Simulation summary

Crystal; Space group; System; Functional; Remark; Magnetic moment per atom [μB per atom]; lab value
EuMg2AgSi; I4mm, no. 107; -; PBEsol+SOC; -; 1.37; -
LaCrH6; R-3m, no. 166; -; BLYP; doubtful: it relaxed to a cell whose proportions differ from the given one's by over 8%; 0.00; -
Ir4Co4Si3Ge; Pm, no. 6; -; HSE; -; 0.51; -
Hf2Fe6B; Fm-3m, no. 225; -; GGA-PBEsol; -; 0.54; -
SmS2; Pbcm; -; rVV10; -; 1.57; -
MnCo2PdNi4; P-4m2, no. 115; -; LDA; -; 1.01; -
Co4Pt5Cu; P4/mmm, no. 123; (001)-plane biaxial strain: +1%; LDA; -; 0.90; -
CuAs2O6; P-1; -1.6% uniaxial strain along [010]; vdW-DF; -; 0.11; -
Fe3N2; I4/mmm, no. 139; -; GGA-PBEsol; -; 1.13; -
Mn3FePt2; P4/mmm, no. 123; -; vdW-DF-cx; -; 1.80; -
CoPtNi2Ag4; I4mm, no. 107; -; optB88-vdW; -; 0.30; -
Fe6Ga2N; P4/mmm, no. 123; -; r²SCAN; -; 1.65; -
Fe3Co3Cu4; P3m1; -; vdW-DF2; -; 1.11; -
Mo2PtNiSi2; F-43m, no. 216; -; optPBE-vdW; -; 0.21; -
Mn2CuC; R-3m, no. 166; at the lattice parameters of Mn2ZnC; r²SCAN; -; 1.39; -
CuCr5Se8; F-43m, no. 216; (001)-plane biaxial strain: +2.4%; HSE; -; 1.07; -
FeZn6; Fm-3m; +3% biaxial strain in the (111) plane; EV93; -; 0.19; -
Cr2AgS4; Fd-3m, no. 227; ↑↑↓↓ spin order; LDA (VWN); -; 0.00; -
CoPt2Cu3; Pmmm; +1.5% biaxial strain in the (001) plane, other dimensions held; r²SCAN; -; 0.43; -
FeCo3Ru4Ni6; Pm; -; r2SCAN+rVV10; -; 0.95; -
L10 NiFe; -; +3% axial strain along [100] at fixed cross-section; r²SCAN; not the ground state; 0.06; unstrained Fe0.5Ni0.5 (alloy, Fm-3m): saturation moment per atom 1.56 μB (single crystal, 300 K, disordered, volume magnetization)
VRhPd6; P4/mmm; -; GGA-PBEsol; -; 0.00; -
RbFeO6I; P312, no. 149; -; HLE17; -; 0.22; -
Fe5Sn; P-3m1, no. 164; -; r²SCAN; -; 2.19; -